PW6B95-D3(BJ)//ωB97X-D3(BJ) predicts that the gas-phase oxidative addition Ir(C2H4)Cp + CH3OH → IrH(C2H4)(CH3O)Cp (remark: the same calculation in ωB97M-V missed its lab check on transition metals' reaction enthalpies) has a reaction enthalpy at 298 K of -82.6 kJ/mol.
ωB97M(2)//PBE0-D3(BJ) gives the gas-phase reaction BaEt2 → BaHEt + C2H4 (remark: not checked against measurements) a reaction enthalpy at 298 K of 98.1 kJ/mol.
ωB97M-V//ωB97X-D3(BJ) gives the gas-phase oxidative addition of SiH2Cl2 to RhH(CO)3 to form RhH2(SiHCl2)(CO)3 (remark: this method missed its lab check on transition metals' reaction enthalpies) a reaction enthalpy at 298 K of -79.9 kJ/mol, a Gibbs energy of reaction at 100 °C and 1 bar of -13.6 kJ/mol, a Gibbs energy of reaction at 200 °C and 1 bar of 4.8 kJ/mol, a Gibbs energy of reaction at 300 °C and 1 bar of 23.2 kJ/mol and a Gibbs energy of reaction at 400 °C and 1 bar of 41.4 kJ/mol.
CCSD(T)//PBE0-D3(BJ) predicts that the gas-phase reaction Bi(NMe2)3 + HF → BiF(NMe2)2 + HNMe2 (remark: not checked against measurements) has a reaction enthalpy at 298 K of -55.8 kJ/mol.